MnPd₅ (No. 189)
functional: GGA-PBEsol
transport spin polarization P (majority minus minority): -4 %

Cu₂AuSbS₄ (No. 121), conduction electrons
functional: HSE06 + spin-orbit coupling
thermoelectric power (TEP) at 600 K with doping of 1e+18 per cubic centimetre: -247 μV/K
thermoelectric power (TEP) at 600 K with doping of 1e+19 per cubic centimetre: -167 μV/K
thermoelectric power (TEP) at 600 K with doping of 1e+20 per cubic centimetre: -117 μV/K

Sc₂AuZn (No. 59)
functional: r2SCAN meta-GGA
EFG Vzz (Au): 10.1 ×10²¹ V/m²
EFG asymmetry parameter η at the Au site: 0.46

Ca₂ZnN₂(001) deposited on orthorhombic BiVO₄(010)
functional: r2SCAN+rVV10 with HSE06 band edges
remark: this method missed its lab check
CBM of Ca₂ZnN₂ relative to BiVO₄: 0.93 eV

barium hexafluorotitanate (No. 166), Y substitutional on Ba (Y_Ba), Δμ at the growth limit of lowest defect ΔHf
functional: r2SCAN with HSE06 band edges
remark: further charges may be stable
energy of formation for net charge 0 with the electron chemical potential at the VBM: 0.71 eV

Sc₃Mg₃PdPt₂ (No. 189)
functional: r2SCAN meta-GGA
EFG Vzz (Pt): 12.0 ×10²¹ V/m²
EFG asymmetry parameter η at the Pt site: 0.00

YAu (No. 62), 197Au nuclear gamma resonance (NGR) spectrum
functional: r2SCAN meta-GGA
quadrupolar splitting for Au: 2.10 mm/s
EFG Vzz (Au): 17.9 ×10²¹ V/m²
EFG asymmetry parameter η at the Au site: 0.81

Cs₃CePu₂Se₆ (No. 12)
functional: r2SCAN+rVV10
electron occupation of the 5f subshell per plutonium atom: 5.3
centroid of the occupied Pu 5f PDOS (E_VBM = 0): -1.10 eV
electron occupation of the 4p subshell per selenium atom: 4.7
centroid of the occupied Se 4p PDOS (E_VBM = 0): -2.70 eV

delafossite silver indium oxide (No. 166), neutral vacant In site (Va_In), In-rich
functional: r2SCAN meta-GGA
remark: ends as Ag on In's site beside a vacancy of Ag
defect formation enthalpy ΔHf: 6.49 eV

Ti₈C₅ (No. 166)
functional: r2SCAN meta-GGA
total magnetic moment per atom: 0.00 Bohr magnetons per atom

Na₂AgOsCl₈ (No. 10)
functional: r2SCAN+rVV10
EFG Vzz (Os): 20.0 ×10²¹ V/m²
EFG asymmetry parameter η at the Os site: 0.05
magnitude of CQ(Os): 417 MHz
maximum osmium nuclear quadrupole resonance (NQR) frequency: 208 MHz

K₃Ho(PO₄)₂ (No. 11), 600 K
functional: r2SCAN meta-GGA
phonon frequency below which 90% of the heat is carried for a grain size of 100 nm: 457 cm⁻¹